| formula | functional | remark | result |
|---|---|---|---|
| H_O (one H on an O site) in amorphous In-Si-Zn oxide with In:Si:Zn = 3:1:2 | DD-PBE0 | a learned potential made the glass; not checked against measurements | standard deviation over sites of the reaction energy per H of filling the vacancy from H2 gas (charge 0 when empty and +1 when filled, Fermi level at the conduction band minimum) 0.60 eV; standard deviation over sites of the reaction energy per H of filling the vacancy from H2 gas (charge +2 when empty and +1 when filled, Fermi level at the conduction band minimum) 0.37 eV |
| an O vacancy holding one H in amorphous In-W oxide (In:W = 5:1) | HISS | a learned potential made the glass; not checked against measurements; only 6 of 12 sites gave a value | standard deviation over sites of the reaction energy per H of filling the vacancy from H2 gas (charge +2 when empty and +1 when filled, Fermi level at the conduction band minimum) 0.33 eV |
| single H substituting for one O in amorphous In–Ti oxide of composition In:Ti = 5:1 | HISS | a learned potential made the glass; not checked against measurements | standard deviation over sites of the reaction energy per H of filling the vacancy from H2 gas (charge 0 when empty and +1 when filled, Fermi level at the conduction band minimum) 0.44 eV; standard deviation over sites of the reaction energy per H of filling the vacancy from H2 gas (charge +2 when empty and +1 when filled, Fermi level at the conduction band minimum) 0.55 eV |